Simulation summary

Within ωB97X-D3(BJ), the reactant complex of the gas-phase ligand exchange Sb(N(CH3)2)3 + Zn(C2H5)2 → Sb(N(CH3)2)2(C2H5) + Zn(N(CH3)2)(C2H5) (singlet state) is found to have a d(Zn–N) for the bond formed by the reaction of 2.35 Å and a Zn-N Mayer bond order (bond formed by the reaction) of 0.15.